Calculated properties

formula, case, theory, remark, result
α-cristobalite SiO₂(101) slab with single (Q3) silanols at a coverage of 4.9 nm⁻², "O atom (in a molecule with no bond to the surface; bonded to H and C; donating an H bond to O) of intact adsorbed EtCOOH, adsorbed at an areal density of 0.61/nm²", r2SCAN ΔSCF on r2SCAN+rVV10 geometries, not checked against measurements, core-level O 1s binding-energy shift (relative to O bonded to H and C in gaseous EtCOOH) -0.67 eV; initial-state part of the O 1s shift (relative to O bonded to H and C in gaseous EtCOOH) 0.33 eV; final-state (screening) part of the O 1s shift (relative to O bonded to H and C in gaseous EtCOOH) -1.00 eV
"Mo(110), with half a layer of O in threefold hollows (2×1)", "O atom (bonded to C and Hf, and to Mo of the surface) of intact adsorbed Hf(OMe)4, coverage 0.89 per nm²", r2SCAN ΔSCF on r2SCAN+rVV10 geometries, not checked against measurements, "core-level O 1s binding-energy shift (relative to O bonded to C and Hf in gaseous Hf(OMe)4, after adding the adsorbate-free surface's work function) -0.30 eV; initial-state part of the O 1s shift (relative to O bonded to C and Hf in gaseous Hf(OMe)4, after adding the adsorbate-free surface's work function) 2.12 eV; final-state (screening) part of the O 1s shift (relative to O bonded to C and Hf in gaseous Hf(OMe)4, after adding the adsorbate-free surface's work function) -2.42 eV"
a-La₂O₃/a-SiO₂ stack, O atom (bonded to 4 La at 2.23 to 2.73 Å; 1.6 Å into the amorphous La2O3 from the interface) in a stack, HSE06 ΔSCF, atoms' shifts narrowly missed their lab check; one small model of the interface, "O 1s core-electron binding energy shift (ΔCEBE), with the a-La₂O₃ interior average set to zero 0.47 eV"
Si(001)–SiO₂ interface model 3, O atom (bonded to 2 Si at 1.61 to 1.66 Å with an angle of 133°; 5.2 Å from the defect's centre; 1.6 Å into the amorphous SiO2 from the interface) at a regular Si-Si bond with added F (charge -1; 0.4 Å into the Si from the interface) in a stack, r2SCAN ΔSCF on HSE06 geometries, "atoms' shifts narrowly missed their lab check; one small model of the interface; the passivant doesn't stay bonded at the defect; the named bond stays whole, and another breaks", defect-induced shift in the O 1s binding energy of the same atom -0.63 eV